DFT results

Within DFT-PBEsol, Al2Mn2SiGe in P4mm (1/1 superlattice) is found to have a formation energy from the elements of -0.3 eV per atom.
CaMg2Sb2 in P-3m1 was studied in PET-OMat-S (machine-learned potential), where its formation energy from the elements equals -0.7 eV per atom.